{"formula": "tetragonal BeAl2SiP4", "sg": "I-42m, no. 121", "xc": "DFT-r2SCAN", "net magnetic moment μ [Bohr magnetons per atom]": 0.00}
{"formula": "FeAsS", "sg": "P21/c", "xc": "G₀W₀@r²SCAN (with r²SCAN's spin-orbit coupling added)", "theoretical minimum direct band gap (G0W0+SOC) [eV]": 1.01, "smallest vertical gap minus band gap by single-shot GW including spin-orbit effects [eV]": 0.12}
{"formula": "Gd3Ga5O12", "sg": "Ia-3d", "case": "interstitial F", "xc": "DFT-r2SCAN", "remark": "with the framework broken", "binding energy (BE) of one additional F atom [eV]": -0.19}
{"formula": "CuAlTe2", "sg": "I-42d", "xc": "DFT-HSE06", "volume [Å3/atom]": 27.7}
{"formula": "orthorhombic HgCd2Te2Se", "sg": "Cmc2_1, no. 36", "case": "V_Cd⁰", "xc": "r²SCAN+rVV10", "vacancy-induced change in total magnetic moment [μB]": 0.00}
{"formula": "orthorhombic LaNbN2", "sg": "Pnma, no. 62", "case": "(012) face", "xc": "DFT-r2SCAN", "work function φ [eV]": 2.36}
{"formula": "triclinic Fe7Al(PO4)8", "sg": "P1, no. 1", "case": "(10-2) face", "xc": "r²SCAN+U", "γ_surf [J/m2]": 0.49}
{"formula": "triclinic Ni3Fe4(PO4)6", "sg": "P-1, no. 2", "case": "V_O⁰, oxygen-rich environment", "xc": "r²SCAN+U", "formation enthalpy [eV]": 3.86}